Computed values

| formula | space group | case | method | remark | principal ²⁷Al hyperfine coupling of smallest magnitude [MHz] | intermediate-magnitude principal value of the ²⁷Al hyperfine tensor [MHz] | principal ²⁷Al hyperfine coupling of largest magnitude [MHz] |
|---|---|---|---|---|---|---|---|
| α-Al2O3 | R-3c | Zr on Al's site, charge 0, spin 1/2, about C1 symmetry, nucleus: Al with 6 O at 1.84 to 2.01 Å, 3.5 Å from the atom with the most spin | DFT-HSE06 | the isotropic part lacks core polarization | 23.3 | 23.7 | 27.7 |